Calculated properties

paramelaconite (Cu4O3), phosphorus atom occupying an oxygen lattice site (site 1 of 2), site fraction 1/12 by r²SCAN+D3(BJ)-ATM -> substitution energy 3.5 eV
ordered Cs0.2Rb0.8Br [Immm], barium atom occupying a rubidium lattice site (site 2 of 2), site fraction 1/12 by HSE06 (remark: doubtful: it includes the strain energy of another functional's geometry) -> substitution energy 0.7 eV
Zr3CN2 [P-6m2], F substituting for N (site 1 of 2), 1 in 12 by LDA (remark: doubtful: it includes the strain energy of another functional's geometry) -> substitution energy 0.0 eV
ferroelectric orthorhombic hafnium(IV) oxide, tin atom occupying a hafnium lattice site, site fraction 1/8 by PET-OMat-S (machine-learned potential) -> substitution energy 6.2 eV
PbCdS2 [P1], Zn substituting for Cd (site 3 of 3), 1 in 6 by r2SCAN (remark: doubtful: it includes the strain energy of another functional's geometry) -> substitution energy 0.3 eV
ordered Ga0.25Al0.75As [I-42m], mercury atom occupying an aluminum lattice site (site 1 of 2), site fraction 1/12 by LAK (remark: doubtful: it includes the strain energy of another functional's geometry) -> substitution energy 2.7 eV
ordered Sn0.6Ge0.4 [Cm], indium atom occupying a germanium lattice site (next to 3 Ge and 1 Sn), site fraction 1/12 by r2SCAN -> substitution energy -0.2 eV
PdNiGe [P4/nmm], chromium atom occupying a germanium lattice site, site fraction 1/8 by SCAN (remark: doubtful: it includes the strain energy of another functional's geometry) -> substitution energy 2.2 eV
Pd [Fm-3m], Re substituting for Pd, 1 in 27 by PET-MAD-S 1.6 (machine-learned potential) -> substitution energy -0.2 eV
Cu2ZnI4 [I-42m], cadmium atom occupying a copper lattice site, site fraction 1/10 by HSE06 (remark: doubtful: it includes the strain energy of another functional's geometry) -> substitution energy 1.0 eV
Ca3Pt4Zn7 [P-1], cadmium atom occupying a zinc lattice site (next to 3 Pt and 5 Zn), site fraction 1/14 by r2SCAN -> substitution energy 0.3 eV
Pd13In3 [Amm2], zinc atom occupying an indium lattice site (next to 1 In and 11 Pd), site fraction 1/6 by r²SCAN+D3(BJ) (remark: doubtful: it includes the strain energy of another functional's geometry) -> substitution energy 0.6 eV